Simulation summary

formula	symmetry	system	method	remark	result	measured
NiWO4	P2/c	-	DFT-PBEsol	not the ground state	magnetization M 0.33 μB per atom	-
Hf2Si	I4/mcm	-	DFT (r2SCAN)	-	lattice constant a 6.548 Å; unit-cell edge length c 5.168 Å; calculated density 11.54 g/cc; mean NN distance 2.720 Å; shortest Si–X distance (X in the first shell) 2.584 Å; maximum distance from Si to its first-shell neighbors 2.788 Å	a = 6.48, c = 5.21 Å (tetragonal), density 11.7 g/cm³ (tetragonal, calculated from lattice constants)
BAl4P4As	R3m	-	hybrid DFT (HSE06)	-	calculated electronic band gap 1.51 eV	-
A-La2O3	-	+1% uniaxial strain along [11-20]	DFT-PBEsol	-	elastic strain energy 0.434 meV/atom; uniaxial stress σ (positive in tension) 0.929 GPa	-